Calculated properties

Formula, Symmetry, Case, Method, Remark, Result
cubic Cd4I3P2, Pa-3, -, "HSE06, on r²SCAN's cells", -, HSE06 hydrostatic gap deformation potential ∂Eg/∂ln V -2.85 eV; dE_g/dP (HSE06) 83 meV per GPa
monoclinic O2Sc2Sr, P21, -, r2SCAN meta-GGA, the magnetic order is undecided, largest site-resolved magnetic moment 0.09 Bohr magnetons; magnetic polarization J 0.01 T; absolute value of the spin polarization at EF 6 %
rhombohedral BiInO3, R3c, -, r2SCAN meta-GGA, -, shear modulus 31 GPa; elastic modulus (E) 84 GPa
hexagonal CrN12Ta11, P-62m, (11-20) slab, r2SCAN meta-GGA, -, surface energy per unit area 2.68 J/m2
monoclinic BiCo2GaO5, P21/c, -, r²SCAN+U+rVV10, -, crystal density 6.72 g/cm3; E_hull (compound itself excluded from the hull) 45 meV per atom
La2YCuO5, P21/m, -, r2SCAN meta-GGA, -, calculated band gap Eg 2.64 eV
Li2O, Pnma, (100) surface, r2SCAN meta-GGA, -, surface energy per unit area 0.81 J/m2
Mg3Be7H20, P21, -, r²SCANh, -, calculated band gap Eg 5.45 eV
tetragonal AsMnNi, P4/nmm, -, r2SCAN meta-GGA, -, volume 13.9 Å3/atom
HgNbSe3, P4/nmm, -, r²SCAN+rVV10, -, crystal density 7.23 g/cm3; E_hull (compound itself excluded from the hull) 277 meV per atom; E_coh per atom 3.55 eV/atom; D(EF) 0.35 per eV per atom
triclinic As3S6Sc, P-1, -, r²SCAN+rVV10, -, crystal density 3.43 g/cm3; E_hull (compound itself excluded from the hull) 51 meV per atom; E_coh per atom 3.82 eV/atom
orthorhombic AuHfNaO3, Imma, -, r2SCAN meta-GGA, -, volume 18.1 Å3/atom